PBEsol on HSE06 geometries run on m-zirconium oxide, complex formed by a silicon-on-zirconium substitution and a silicon-on-zirconium substitution, charge -1, spin 1/2, about C1 symmetry, nucleus: Zr with 7 O at 2.08 to 2.46 Å, with the most spin (remark: hardly checked against measurements for such a metal; this charge is never the stable one; the orbital term is left out, and may be large; the isotropic part lacks core polarization) finished: ⁹¹Zr anisotropic hyperfine coupling constant b (A∥ = a + 2b) = -8.79 MHz